Computed values

Sc6C2O3N in C2/m by r2SCAN meta-GGA -> free-carrier plasma frequency 3.88 eV, RMS Fermi velocity 6.83 ×10⁵ m/s, interconnect figure of merit ρλ 22.6 ×10⁻¹⁶ Ω m², smallest principal plasma frequency 3.68 eV, maximum plasma frequency 4.07 eV, resistivity × MFP along the best axis 20.5 ×10⁻¹⁶ Ω m²
PbPd6Sc in P4/mmm by r2SCAN meta-GGA -> N(E_F) 0.29 per eV per atom
In4Ga3Sn2 in C2/c by r2SCAN meta-GGA -> mean Bader atomic volume of indium 25.7 Å3, mean Bader atomic volume of gallium 20.6 Å3, mean Bader atomic volume of tin 28.0 Å3
Ba3LuB9O18 in P63/m by HSE06 hybrid DFT -> theoretical direct gap E_g^dir 7.47 eV, theoretical band gap with SOC 7.13 eV, theoretical lowest direct energy gap with spin–orbit effects 7.46 eV
Sr3Ca2Bi4 in P21/c by r²SCAN+rVV10 -> Bi 6s PDOS per atom integrated over occupied states 1.8, occupied Bi 6s band center relative to the valence band maximum -10.33 eV, Bi 6p PDOS per atom integrated over occupied states 4.7, occupied Bi 6p band center relative to the valence band maximum -1.78 eV
AlZn3Ca2 in Cm by r2SCAN meta-GGA -> bare intraband plasma frequency ħω_p 4.20 eV, lowest bare plasma energy over all polarisations 3.24 eV, first (lowest) plasmon energy 12.22 eV, −ε′/ε″ (633 nm) 0.46, percentage of solar radiation absorbed by an opaque slab 34 %, VLT (10 nm film) 24 %
wurtzite AlSb in P63mc by r²SCAN+rVV10 shifted to the HSE06 gap -> refractive index in the long-wavelength limit 3.14, ε_∞ 9.86, optical constant n at 589 nm 3.64, double refraction at long wavelengths 0.059, 589 nm birefringence 0.094, energy at which direct absorption first reaches 1 per micrometre 2.43 eV; vs lab value: AlSb (zincblende, F-43m): refractive index 3.4 (300 K), electronic permittivity 10.24 (from refractive index)
ordered AlSeBr0.5Cl0.5 in Cm by r²SCAN+rVV10 -> Al 3p PDOS per atom integrated over occupied states 1.6, Se 4p PDOS per atom integrated over occupied states 4.5, occupied Se 4p band center relative to the valence band maximum -1.90 eV, Br 4p PDOS per atom integrated over occupied states 5.4, occupied Br 4p band center relative to the valence band maximum -1.54 eV, Cl 3p PDOS per atom integrated over occupied states 5.5
AgCoNa2H6 in P-3m1 by HSE06 hybrid DFT -> theoretical band gap E_g 2.77 eV
ZnRhY3 in Fmmm by r2SCAN meta-GGA -> mean Bader atomic volume of yttrium 18.7 Å3, mean Bader atomic volume of rhodium 31.7 Å3, mean Bader atomic volume of zinc 31.1 Å3
Ga2Zn2Ir3 in R-3m by r2SCAN meta-GGA -> size of the Ga NMR quadrupolar coupling C_Q 32.8 MHz, highest-frequency Ga NQR line 16.4 MHz
C6H8Cl2N2O2Zn in Pc by r²SCAN+rVV10 -> B/G 2.32, speed of longitudinal sound waves 3.73 km s⁻¹, sound velocity v_T (shear mode) 1.95 km s⁻¹, mean sound velocity v_m 2.18 km s⁻¹, θ_D 289 K, amorphous limit of the lattice thermal conductivity 0.84 W/(m·K)
hexagonal Y3Ge5 in P-62c by r2SCAN meta-GGA -> intensity reflection coefficient at 450 nm 52 %, intensity reflection coefficient at 550 nm 59 %, intensity reflection coefficient at 633 nm 56 %, intensity reflection coefficient at 650 nm 56 %
Ga3CuLa4 in P4/mmm by r2SCAN meta-GGA -> bulk modulus B 55 GPa
YNiAl4 in Cmcm by r2SCAN meta-GGA -> 4d-projected local density of states at the Fermi level per eV per yttrium atom 0.52, 3d-projected local density of states at the Fermi level per eV per nickel atom 0.27, 3p-projected local density of states at the Fermi level per eV per aluminum atom 0.22
RbBi2SeO3F5 in P2_1/c by r2SCAN meta-GGA -> formation energy -2.10 eV atom⁻¹
CaY5In4 in P4/mmm by r2SCAN meta-GGA -> mean Bader charge on calcium atoms 1.08 e, mean Bader charge on yttrium atoms 1.00 e, mean Bader charge on indium atoms -1.52 e
Ti5Si2Sb2 in Cmce by r2SCAN meta-GGA -> mean Bader atomic volume of titanium 11.3 Å3, mean Bader atomic volume of silicon 21.0 Å3, mean Bader atomic volume of antimony 29.5 Å3
Rh3Si2 in P-3m1 by r2SCAN meta-GGA -> Si-site V_zz 1.97 ×10²¹ V/m², asymmetry parameter of the electric field gradient at Si 0.00
PuMnBa3S6 in R-3c by r²SCAN+rVV10 -> average volume per atom 25.8 Å³ per atom
C8H7ClO3 in P21 by r²SCAN+rVV10 -> conduction-band effective mass along b 11 m₀, effective mass m_n* for electrons 3° away from the a axis 30 m₀
AlCu2Ti3 in P4/mmm by r2SCAN meta-GGA -> normalized volume derivative of the magnetic moment, (V/M)(dM/dV) 0.99, bulk modulus of elasticity 127 GPa
In3AuBa3Ge2 in P-62m by r2SCAN meta-GGA -> average volume per atom 29.3 Å³ per atom
CeSCl in P21/c by r²SCAN+rVV10 -> magnetisation μ_0M 0.14 T